HfTeO5 (C2/c) / r2SCAN / magnetic moment 0.00 Bohr magnetons per atom
delafossite CuRhO₂ (No. 166) / r2SCAN+U / compression modulus 180 GPa
tetragonal SrTe₃ (No. 113) / r2SCAN+rVV10 / atomic volume 33.0 Å3/atom
2H-MoTe2 (P63/mmc) / HSE06 / calculated band gap E_g 1.22 eV; vs observed: band gap 1.0 eV (2H)